Computed values

Formula; Case; Functional; Remark; E(substitutional Ca) − E(most stable Ca state there) [eV]; Excess energy of the Ca_Rh–V_Rh defect complex over the most favorable Ca state there [eV]
Ca diffusion along the coincidence interface of Rh(111) with Al-terminated α-Al2O3(0001); near-coincidence 3:1 cell, rotated through 30°, Al2O3 layer under -2.2% and -2.2% in-plane strain; PBEsol; "the same calculation in r2SCAN missed its lab check; an idealized interface; the cell's two interfaces act on each other across the thin layer"; 0.05; 0.00